- InP (110) surface, bare before adsorption, with 16.3 × 10¹⁴ H atoms/cm² adsorbed, surface unit cell of 1.47 nm²: r2SCAN+rVV10 (remark: a rebuilt layer, which a real surface needn't reach; from a provisional projection) H-P ICOHP (avg.), added H attached to 1 P -6.59 eV, mean H-P bond order (ICOBI) for added H bonded to 1 P 0.96